First-principles data

Calculations on rock-salt NbC (Fm-3m) with r²SCAN+D3 (remark: the same as its TO mode, since it is a metal in this method) yield a LO phonon frequency at Γ of 522 cm^-1.
Calculations on rock-salt CrN (Fm-3m, no. 225) with AM05 (remark: the mean of the levels into which its lower symmetry splits it; the same as its TO mode, since it is a metal in this method) yield a LO phonon frequency at Γ of 200 cm^-1.
Calculations on Cs2HfF6 (P-3m1, no. 164) with r²SCAN+D3 (remark: the highest of several in any direction) yield a LO phonon frequency at Γ of 535 cm^-1.
With HSE06+D3, we obtain for tetragonal BiOI (P4/nmm) (remark: the highest of several in any direction) a LO phonon frequency at Γ of 523 cm^-1.
With DFT (LDA), we obtain for EuF2 (Fm-3m, no. 225) (remark: the same as its TO mode, since it is a metal in this method) a LO phonon frequency at Γ of 196 cm^-1. In experiments on it, the zone-centre LO phonon is 347 cm⁻¹ (fluorite, 298 K).
With HSEsol, we obtain for pyrochlore Y2Ti2O7 (Fd-3m) (remark: the highest of several) a LO phonon frequency at Γ of 762 cm^-1.
With HSE06+D3, we obtain for hetaerolite (ZnMn2O4) (remark: the highest of several in any direction) a LO phonon frequency at Γ of 752 cm^-1.
With DFT (r2SCAN), we obtain for cubic BaZrO3 (Pm-3m, no. 221) (remark: the highest of several) a LO phonon frequency at Γ of 692 cm^-1.